Calculated properties

compound & system & method & remark & result \\
\hline
CCCCC/Al$_{3}$Ta(110) (Al-terminated) & - & RPBE//rev-vdW-DF2 & the same calculation in rev-vdW-DF2 missed its lab check & E$_{form}$ using CH$_{4}$ gas and H$_{2}$ gas as references 10.82 eV \\
amorphous Al$_{2}$O$_{3}$ with 7.2×10¹⁴ OH/cm² & trichloro(propyl)silane adsorbed, lateral cell area: 1.11 nm² & r2SCAN+rVV10 & includes a surface proton's move; one patch of a glass that a learned potential made; the slab has a lower form & dipole moment change per cell upon adsorption (positive end outward = positive) -0.22 e Å; zero-point energy correction to the adsorption energy 0.09 eV; entropy of adsorption in the harmonic approximation at 250 °C and 1 bar -203 J/(mol K) \\
α-cristobalite SiO2(101) with 4.9 single silanols per nm² & reaction O-H* + SiMe3Cl → O-SiMe3* + HCl (first ligand exchange), 1.63 nm² cell & HSE06-D3(BJ)//r2SCAN+rVV10 & r2SCAN+rVV10 missed its lab check on barriers & activation barrier from the adsorbed state 1.09 eV; saddle-point energy relative to the separated reactants 0.43 eV; reverse reaction barrier relative to the adsorbed product state 1.03 eV; overall activation energy, largest rise from any state to a later one, with desorption included 1.09 eV \\
H$_{2}$O$_{2}$-induced oxidation in water of the Si–Ge linkage in a Si(GeH$_{3}$)$_{2}$(OH)–GeH$_{3}$ cluster representing SiGe & 1 M etchant, +3 explicit H2O, multi-step oxidation & r2SCAN-D4/SMD//B3LYP-D4 & this method missed its lab check; ωB97M-V's barriers for Ge and SiGe are far above those from measured etch rates & maximum Gibbs energy rise from the reactants or any minimum to a later transition state at 25 °C 64.2 kJ mol⁻¹; decadic logarithm of the Eyring–Polanyi rate per bond in s⁻¹ at 25 °C with etchant at 1 mol dm⁻³ 1.6 \\